DFT results

With PBEsol, we obtain for CsKNaAs (P-3m1) (remark: doubtful) a direction-averaged hole mass m$_{h}$ (harmonic mean) of 1.005 m₀. Calculations on N$_{2}$PSTi$_{4}$ (No. 187) with PBEsol yield a lowest zone-centre optic mode frequency (negative when imaginary) of 154.9 1/cm, a 300 K lattice-scattering resistivity in the basal plane of 18.59 micro-ohm cm, a phonon-limited resistivity along the c axis at 300 K of 20.02 micro-ohm cm, an electron-phonon coupling constant λ of 0.305 and a conduction-electron mean free path at 300 K of 7.933 nm. Calculations on Nb$_{3}$Pd (No. 223) with PBEsol yield a B$_{0}$ of 202 GPa. Calculations on AsB$_{3}$N$_{2}$ (No. 119) (-1.2% axial strain in the [001] direction) with r²SCAN yield a cell parameter a of 2.853 Å, a unit cell dimension c of 12.00 Å, a density of 4.602 g/cm3, an average nearest-neighbor distance of 1.703 Å, a minimum first-shell coordination distance d$_{min}$ of N of 1.654 Å and a first-shell N bond distance (max.) of 1.657 Å. Calculations on ordered Cd$_{0.75}$Hg$_{0.25}$S (No. 160) with HSE06 yield a cell parameter a of 4.170 Å, a unit cell dimension c of 40.81 Å, a density of 5.399 g/cm3 and an average nearest-neighbor distance of 2.551 Å. With PET-OMat-S+D3(BJ) (machine-learned potential), we obtain for MgS (No. 136) an average κ$_{L}$ at 300 K of 12.58 W/m-K, a κ$_{L}$ perpendicular to c at 300 K of 11.50 W/m-K, a lattice thermal conductivity parallel to c (300 K) of 14.74 W/m-K and an isotopically pure lattice thermal conductivity κ$_{pure}$ at 300 K, averaged over x, y and z of 12.86 W/m-K. Calculations on Mn$_{2}$Sb$_{2}$Sr (No. 164) with HISS (remark: not the ground state; doubtful: it relaxed to a cell whose proportions differ from the given one's by over 8%) yield a theoretical VBM–CBM gap of 0.4 eV. With PBEsol, we obtain for AgScZn$_{2}$ (No. 225) an electron-phonon coupling constant λ of 0.373 and a conduction-electron mean free path at 300 K of 7.310 nm. Calculations on Al$_{2}$CaNiPt$_{2}$ (No. 65) with GAM yield a density of states within about 0.4 eV of the Fermi energy of 0.365 states/eV per atom, a G$_{VRH}$ of 73.99 GPa, a Young's modulus (Voigt–Reuss–Hill average) of 183.7 GPa, a highest Γ-point phonon frequency of the simulation cell of 382.6 1/cm, an energy of mixing ΔE$_{mix}$ (reference states: CaNi$_{3}$Al$_{2}$ and CaPt$_{3}$Al$_{2}$, both in space group P6/mmm) of -36.08 meV atom⁻¹ and a Poisson's ratio (Hill) of 0.241. Calculations on Ba$_{3}$O$_{2}$P$_{2}$Se$_{6}$ (No. 164) with r2SCAN+rVV10 yield an electron band mass of 0.40 m₀. Calculations on AgAl$_{4}$Cu (No. 123) with PBEsol yield a density of states within about 0.4 eV of the Fermi energy of 0.277 states/eV per atom and a highest Γ-point phonon frequency of the simulation cell of 320.0 1/cm. With HSE06, we obtain for CoNi3Mn2 (P3m1) (remark: doubtful) a mean atomic volume of 13 Å3/atom. In the lab, unstrained AlSb (F-43m) shows a smallest direct gap of 2.3 eV (300 K). Calculations on cubic AlSb (-2% axial strain in the [111] direction) with revPBE0 yield a theoretical direct gap E$_{g}$,dir of 2.835 eV. Calculations on Hf$_{3}$Pt$_{8}$Ta (No. 71) with MACE-MPA-0 (machine-learned potential) yield a B$_{0}$ of 188 GPa. Experiment gives C (diamond, Fd-3m) a highest zone-centre phonon of 1332 cm⁻¹ (single crystal, Raman). Calculations on 3R graphite (C) with optB88-vdW (remark: without LO-TO splitting) yield a highest Γ-point phonon frequency of 1554 1/cm. With GFN1-xTB (tight binding), we obtain for Mo$_{3}$S$_{2}$Se$_{6}$Ti (No. 156) ((0001)-plane biaxial strain: -4.5%) (remark: doubtful: it relaxed to a cell whose proportions differ from the given one's by over 8%) a ΔE vs. the undeformed cell of 40.11 meV atom⁻¹ and an average in-plane normal stress (+ tensile, − compressive) of -7.906 GPa.